Computed values

Zn replacing Al near the interface of an amorphous Al<sub>2</sub>O<sub>3</sub> layer on amorphous In<sub>3</sub>GaZn<sub>2</sub>O<sub>8</sub>, 1.3 Å into the amorphous Al2O3 from interface 1, at a site bonded to 4 O
functional: DFT-HSE06
remark: one site in one model; includes a wider rearrangement of the stack; involves a charge at which the stack's own anions bond to each other; this method missed its lab check
+1/-1 CTL referenced to the VBM of amorphous In<sub>3</sub>GaZn<sub>2</sub>O<sub>8</sub>: 1.14 eV
CTL (+1/-1) depth below the a-In<sub>3</sub>GaZn<sub>2</sub>O<sub>8</sub> CBM: 1.12 eV
+1/-1 CTL referenced to the VBM of amorphous Al<sub>2</sub>O<sub>3</sub>: 1.03 eV
CTL (+1/-1) depth below the a-Al<sub>2</sub>O<sub>3</sub> CBM: 4.40 eV

extra O atom at an interstitial site near the amorphous HfO<sub>2</sub>/amorphous In<sub>3</sub>GaZn<sub>2</sub>O<sub>8</sub> interface, 5.1 Å into the amorphous HfO2 from interface 1, bonded to 3 Hf + 1 O at charge +2, bonded to 3 Hf at charge -2
functional: HISS
remark: one site in one model; the glass itself may hold the carrier; the defect moves or rebonds away from this site; the same calculation in HSE06 missed its lab check
+2/0 CTL referenced to the VBM of amorphous In<sub>3</sub>GaZn<sub>2</sub>O<sub>8</sub>: 0.10 eV